DFT results

When an isolated W adatom on Cu(100) covered with 0.25 ML of N is calculated with r²SCAN+rVV10 (remark: not checked against measurements; the adatom is metastable, as it's lower once it enters or rearranges the surface; the added element's arrangement is assumed), the hopping diffusion barrier in the easiest direction is 1.640 eV.